Computed values

crystal  functional  remark  adsorption energy from the free atom (negative if bound) [eV]
Ge/1T-PtS2 monolayer (single adatom)  r2SCAN+rVV10  not checked against measurements  -1.843
single Cu adatom on a pseudomorphic Cu monolayer on Pt(111)  r2SCAN+rVV10  this method missed its lab check on metal adatoms; the program warned about an electronic state; the added element's arrangement is assumed  -3.329
a single Au adatom on bare InP(110)  rev-vdW-DF2  the same calculation in r2SCAN+rVV10 missed its lab check on metal adatoms  -2.367
single V adatom on clean TiN(100)  rev-vdW-DF2  the same calculation in r2SCAN+rVV10 missed its lab check on metal adatoms; the program warned about an electronic state  -2.771
single Ta atom adsorbed on Rh(100)  r2SCAN+rVV10  this method missed its lab check on metal adatoms; the adatom is metastable, as it's lower once it enters or rearranges the surface; the program warned about an electronic state  -8.901
a single Co adatom on Al(111) with Ti in a quarter of its top layer  PBEsol  the same calculation in r2SCAN+rVV10 missed its lab check on metal adatoms; the adatom is metastable, as it's lower once it enters or rearranges the surface; functionals disagree on its spin; the added element's arrangement is assumed  -4.394
single Ir adatom on bare α-quartz SiO2(0001), closed by siloxane bridges  r2SCAN+rVV10  this method missed its lab check on metal adatoms  -0.986
Cl/1T-HfS2 monolayer (single adatom)  PBEsol  not checked against measurements  -1.198
single Ni adatom on monolayer h-BN under 1.5% of biaxial tension  rev-vdW-DF2  the same calculation in r2SCAN+rVV10 missed its lab check on metal adatoms; the program warned about an electronic state  -1.239
single Ge atom adsorbed on Cu(111)  PBEsol  not checked against measurements  -3.943
single Ag adatom on graphene with its in-plane lattice constant expanded by 3% in both directions  rev-vdW-DF2  the same calculation in r2SCAN+rVV10 missed its lab check on metal adatoms  -0.184
single Bi adatom supported on a MoSe2 monolayer sheet  rev-vdW-DF2  the same calculation in r2SCAN+rVV10 missed its lab check on metal adatoms; a closer site of lower spin may have been missed  -0.408